DFT results

With r2SCAN+rVV10, we obtain for Pb3S (C2/m) a magnetic moment of 0.00 μB per atom.
With r2SCAN+rVV10, we obtain for CuMgMnPtSe4 (R3m) (remark: the magnetic order is undecided) a magnetic moment of 0.00 μB per atom.